Simulation summary

When a surface Ge atom (bonded to 3 Ge, and to N of the adsorbate; 0.7 Å below the adsorbate-free surface's top heavy atom) beside intact adsorbed aniline on bare Ge(100), with buckled dimers (p(2×2)) (coverage 0.78 per nm²) is calculated with r2SCAN on r2SCAN+rVV10 geometries, the net Bader charge of the germanium atom in the ground state is 0.22 e and the atoms-in-molecules (AIM) charge on Ge with the core vacancy present and its charge counted is 0.01 e.